AlAs₈Cs₈Ga₃Li₄ (space group No. 5) / HSE06+D3 / volume: 26.5 Å^3/atom
Pt₃Rh₆Se₁₆ (space group No. 10) / r2SCAN+rVV10 / shear modulus G: 34 GPa / Young's modulus (Y): 89 GPa